With vdW-DF2, we obtain for FeCu3C6N6 in P-31m a N(E) within ~0.4 eV of E_F of 0.486 states/eV per atom, an electron spin polarization in an energy window around E_F of -34.63 % and a highest spin moment of any atom of 0.542 μB.